Calculated properties

At the r²SCAN level, a Zn atom (bonded to 4 O; 3.86 Å from the defect) at an O vacancy (charge 0; the missing O was bonded to 3 Zn; nearest metals Zn at 1.5 Å, Zn at 1.7 Å, Zn at 1.7 Å, Zn at 2.9 Å and Zn at 3.2 Å) in amorphous InZnO_x (In/Zn = 1/2) (remark: not checked against measurements; a learned potential made the glass; with the core hole its sign may differ) shows a Zn 1s BE shift (initial state only) vs. mean Zn BE of the defect-free film of 0.01 eV and an initial-state zinc 1s core-electron binding energy minus that of the same atom without the defect of -0.02 eV.
According to G0W0@ωB97X-D3(BJ)//ωB97X-D3(BJ), gaseous V(tBu)Cl3 (name: (tert-butyl)trichlorovanadium) (remark: not checked against measurements) has an IE of occupied level 19, numbered from the top with degenerate levels merged of 16.4 eV, an IE of occupied level 20, numbered from the top with degenerate levels merged of 19.0 eV, an IE of occupied level 21, numbered from the top with degenerate levels merged of 23.3 eV, an IE of occupied level 22, numbered from the top with degenerate levels merged of 24.3 eV and an IE of occupied level 23, numbered from the top with degenerate levels merged of 26.3 eV.
According to r²SCAN, an In atom (bonded to 6 O at 2.12 to 2.60 Å) in amorphous In-Ga-Zn oxide (In:Ga:Zn = 4:1:1) (defect-free, quenched sample 5) (remark: such values missed their lab check, which had only other elements; a learned potential made the glass) has a C_Q(¹¹⁵In) of -193 MHz and an EFG asymmetry parameter η of 0.50.
According to G0W0@ωB97X-D3(BJ)//ωB97X-D3(BJ), gaseous Mo(CO)5(PF3) (name: pentacarbonyl(trifluorophosphine)molybdenum) (remark: not checked against measurements) has an IE of occupied level 1, numbered from the top with degenerate levels merged of 8.5 eV, an IE of occupied level 2, numbered from the top with degenerate levels merged of 12.5 eV, an IE of occupied level 3, numbered from the top with degenerate levels merged of 14.0 eV, an IE of occupied level 4, numbered from the top with degenerate levels merged of 15.2 eV, an IE of occupied level 5, numbered from the top with degenerate levels merged of 15.6 eV and an IE of occupied level 6, numbered from the top with degenerate levels merged of 15.9 eV.
According to r²SCAN, an In atom (bonded to 6 O; 2.86 Å from the defect) at interstitial H (charge +1; as a hydroxyl; nearest metals Ga at 2.4 Å, Zn at 2.5 Å, In at 2.9 Å, Zn at 3.0 Å and Ga at 3.3 Å) in amorphous InGaZnO4 quenched at 3 K/ps (remark: such values missed their lab check, which had only other elements; a learned potential made the glass) has a C_Q(¹¹⁵In) of 194 MHz and an EFG asymmetry parameter η of 0.78.
According to RPBE ΔSCF on r2SCAN+rVV10 geometries, a C atom (bonded to 3 H and C) of intact adsorbed HNEtMe on bare Ir(111) slab (surface coverage 0.98 nm⁻²) (remark: not checked against measurements) has a core-level C 1s binding-energy shift (relative to C bonded to 3 H and C in gaseous HNEtMe, after adding the adsorbate-free surface's work function) of -0.71 eV.
According to RPBE on rescaled PBEsol geometries, the ledge along [1-10] on the (110)-oriented surface of WSi2 (C11b type, unreconstructed surface, single-layer step) (remark: the same calculation in r2SCAN+rVV10 missed its lab check; not converged with the slab's thickness or the k-mesh; the unreconstructed terrace may be unstable against steps) has an isolated-ledge energy per unit length extrapolated from vicinal surfaces with 7.8–15.6 Å wide terraces of -17.8 meV/Å.
According to r²SCAN, tantalum substituting for aluminum (Ta(Al)) in Mo3Al (space group Pm-3n) (remark: not checked against measurements) has a defect formation energy of dissolved Ta, chemical potentials fixed by bulk Ta and bulk Al of 1.45 eV.
According to r²SCAN, an O atom (bonded to 3 In and 1 Ga; 3.49 Å from the defect) at an O vacancy (charge 0; the missing O was bonded to 3 Ga; nearest metals Ga at 1.5 Å, Ga at 1.6 Å, Ga at 2.4 Å, In at 3.4 Å and Ga at 3.4 Å) in amorphous InGaO_x (In/Ga = 1/1) (remark: such values missed their lab check; a learned potential made the glass) has a ¹⁷O quadrupolar coupling constant C_Q of -2.24 MHz and an EFG asymmetry parameter η of 0.74.
At the HSE06 on r2SCAN geometries level, an O atom (bonded to 1 In and 2 Ga; 2.94 Å from the defect) at an O vacancy holding one H (charge -1; as H on metal; the missing O was bonded to 2 In and 1 Ga; nearest metals In at 1.6 Å, Ga at 1.8 Å, In at 2.5 Å, Ga at 3.1 Å and Ga at 3.3 Å) in amorphous InGaO_x (In/Ga = 1/2) (remark: such values missed their lab check; a learned potential made the glass; metals trap two of the electrons, and in HSE06 such forms are almost never as stable as charge +1) shows a ¹⁷O quadrupolar coupling constant C_Q of 5.84 MHz.
At the HSE level, Zn on Si's site next to interstitial C in diamond cubic Si (space group Fd-3m) (net spin 1 μB at charge +1 and 0 μB at charge 0) (remark: it has rearranged away from the named sites; the same atoms are lower as another defect; such barriers missed their lab check, and real ones can be far lower) shows a nonradiative electron capture barrier in the Marcus approximation, charge state +1 before capture of 0.26 eV, a classical thermal barrier for hole capture from the 1D configuration-coordinate model, starting charge state 0 of 0.02 eV and a Marcus barrier for valence-band hole capture by the 0 charge state of 0.01 eV.
According to ωB97M-V/SMD//B3LYP-D4, the wet chemical oxidation of the Ge-Si bond in SiGe (cluster model GeH(OH)2-SiH3) by aqueous H2SO5 (3 additional explicit water molecules, 1 M preassociated etchant, stepwise oxidation) (remark: this method missed its lab check) has a ΔG of the reactant complex vs. separated reactants (25 °C) of 3.3 kJ/mol, a G(TS1) − ΣG(isolated reactants) at 25 °C (Si–O bond formation and 2 H transfers) of 73.6 kJ/mol, a Gibbs free energy of the first intermediate (bond intact) relative to the separated reactants at 25 °C of 72.0 kJ/mol, a Gibbs free energy of TS2 (Ge–Si bond cleavage with H transfer) relative to the separated reactants at 25 °C of 77.5 kJ/mol, a Gibbs free energy of the second intermediate (bond cleaved, nothing in its place) relative to the separated reactants at 25 °C of 0.8 kJ/mol and a Gibbs energy of the third transition state relative to the separated reactants (Ge-O forms, O-O breaks and 3 H transfers, 25 °C) of 48.0 kJ/mol.